shorted FeCAP made of (001)-oriented Pca21 Hf$_{0.5}$Zr$_{0.5}$O$_{2}$ and (111)-oriented, nitrogen-terminated TaN electrodes, 8 cation planes thick, ordered alloy, rock-salt TaN strained to fit the film, abrupt single-domain model, polarization counted from cubic fluorite, polarity named as it started, at the interface that the polarization points toward; r2SCAN+rVV10 (remark: not checked against measurements; the film didn't stay uniform, so its phase and any polarization are only the starting ones; an electrode reconstructed; the film reconstructed here); number of contacts per unit area between film Zr and electrode N atoms 8.8 per nm²; minimum distance between Zr in the film and N in the electrode 2.11 Å; mean contact distance d(Zr_film–N_electrode) 2.48 Å; number of contacts per unit area between film O and electrode Ta atoms 2.5 per nm²; minimum distance between O in the film and Ta in the electrode 2.11 Å; mean contact distance d(O_film–Ta_electrode) 2.11 Å